Calculated properties

1. trigonal ordered In0.5Ga0.5P (space group P3m1), ε_biax = +2.4% in the (0001) plane: DFT (LDA) theoretical band gap 0.34 eV [experimental value: unstrained In0.5Ga0.5P (alloy, F-43m): band gap 1.92 eV (298 K, totally disordered alloy, near 1:1 Ga:In)]
2. trigonal NbScTe2 (space group P-3m1): PET-OMAD-S (machine-learned potential) elastic constant C44 104.4 GPa, Poisson's ratio (Hill average) 0.244, longitudinal speed of sound in a polycrystal 4.808 km/s, transverse speed of sound in a polycrystal 2.797 km/s, elastic Debye temperature 328.3 K
3. tetragonal Li3Cl2F (space group I4/mmm): SevenNet-0+D3(BJ) (machine-learned potential) shear modulus (Hill average) 24.22 GPa, Young's modulus (Hill average) 58.60 GPa, elastic constant C11 78.21 GPa, elastic constant C12 14.87 GPa, elastic constant C13 18.31 GPa, elastic constant C33 49.12 GPa
4. tetragonal perovskite TiBaO3, ε = +2.4% along [001], all other strain components zero: rigid-ion Morse (force field) (remark: doubtful) energy relative to the unstrained cell 4.884 meV/atom, uniaxial stress, positive in tension 4.871 GPa